DFT results

Compound  Space group  Case  Theory  Remark  Result
monoclinic HfO2  -  tin–strontium complex (Sn_Hf–Sr_Hf), q = -2  r²SCAN  -  Bader charge of O (one atom 3.1 Å from the defect's centre) -1.34 e; Bader charge of O (one atom 3.2 Å from the defect's centre, the lower in value of 2 sorts there) -1.35 e; Bader charge of O (mean over 2 atoms 3.2 Å from the defect's centre, the higher in value of 2 sorts there) -1.29 e; Bader charge of O (one atom 3.3 Å from the defect's centre) -1.32 e; Bader charge of O (one atom 3.5 Å from the defect's centre) -1.34 e; Bader charge of O (mean over 2 atoms 4.0 Å from the defect's centre) -1.35 e
a-Al2O3 functionalized with OH at 7.2 groups/nm²  -  surface O atom (bonded to 2 Al, and to Zr of the adsorbate; 0.7 Å below the adsorbate-free surface's top heavy atom) beside reacted Zr(NMe2)4 (turned into C8H25N4Zr (with H from the slab, on O)), adsorbate coverage of 0.45 per nm²  r²SCAN on r²SCAN+rVV10 geometries  one small patch, and a learned potential made the glass; the surface is metastable, as it has a lower form; other products may be lower  Bader charge of O (ground state) -1.56 e; Bader charge of O (with the core hole, counting its charge) -0.90 e
α-cristobalite SiO2(101) with 4.9 Q³ silanols/nm²  -  O atom (bonded to C and Ga; accepting 2 H bonds from O) of intact adsorbed GaMe2(OiPr), adsorbate coverage of 0.61 per nm²  r²SCAN on r²SCAN+rVV10 geometries  -  Bader charge of O (ground state) -1.21 e; Bader charge of O (with the core hole, counting its charge) -0.73 e; adsorbate's gain of Bader electrons with the core hole (which overstates the charge transfer) 0.14
bare hexagonal La2O3(0001) surface  -  surface O atom (bonded to O and 4 La; 2.1 Å below the adsorbate-free surface's top heavy atom) beside reacted SF6 (split into F4S (on La) and 2 × F (on La)), adsorbate coverage of 0.83 per nm²  r²SCAN on r²SCAN+rVV10 geometries  other products may be lower; a little less sure, as it converged slowly  Bader charge of O (with the core hole, counting its charge) -0.44 e
monoclinic ZrO2  P2_1/c  chlorine–niobium complex (Cl_O–Nb_Zr), defect charge -2, O site with CN = 3, host d(O–Zr) = 2.05–2.16 Å  r²SCAN  -  Bader charge of O (mean over 2 atoms 2.1 Å from the defect's centre) -1.26 e; Bader charge of O (one atom 2.5 Å from the defect's centre) -1.36 e; Bader charge of O (one atom 2.6 Å from the defect's centre) -1.31 e; Bader charge of O (one atom 2.8 Å from the defect's centre) -1.36 e; Bader charge of Zr (one atom 2.9 Å from the defect's centre) 2.60 e; Bader charge of O (one atom 3.3 Å from the defect's centre) -1.36 e